{"formula": "WOs3", "sg": "No. 194", "xc": "DFT (r2SCAN)", "magnetization M [μB per atom]": 0.0}
{"formula": "Th4Ge3", "sg": "No. 220", "xc": "DFT (r2SCAN)", "magnetization M [μB per atom]": 0.0}
{"formula": "Mo2C (dimolybdenum carbide)", "sg": "No. 58", "xc": "DFT (r2SCAN)", "magnetization M [μB per atom]": 0.0}
{"formula": "RbW2O6", "sg": "No. 51", "xc": "DFT (r2SCAN)", "magnetization M [μB per atom]": 0.0}